Formula & Case & Method & Remark & Surface-normal component of the infrared intensity per cell [km/mol] \\
\hline
hydroxylated α-cristobalite SiO$_{2}$(101) (single silanols, 4.9 OH/nm²) & band of the O-H stretch of hydrogen-bonded OH bonded to Si (one mode per cell) at the reacting site after the step O-H* + Hf(MeCp)2Me(OMe) → O-Hf(MeCp)2Me* + MeOH, 1.6 nm² surface cell & r2SCAN+rVV10 & not checked against measurements; the product may have lower forms & 190 \\